Calculated properties

Experimentally, HoNi2B2C (I4/mmm) has a band gap of 0 eV (a metal, no gap). HoNi2B2C (space group I4/mmm) was studied in GGA-PBEsol, where its calculated band gap equals 0.00 eV.
Lithium incorporated on the aluminum sublattice in Ti$_{2}$AlN MAX phase (1/8 substitution) was studied in GGA-PBEsol, where its density of states within about 0.4 eV of the Fermi level equals 0.499 states/eV per atom.
Within r²SCAN, the (010) surface of In6Ga2Bi (space group C2/m) (4.7 Å film) (remark: doubtful) is found to have a density of states within about 0.2 eV of the Fermi level of 0.332 states/eV per atom.
Platinum incorporated on the palladium sublattice in tetragonal ZrPdAl$_{5}$ (space group P4/mmm, No. 123) (1/4 substitution) was studied in vdW-DF3-opt1, where its density of states within about 0.4 eV of the Fermi level equals 0.390 states/eV per atom.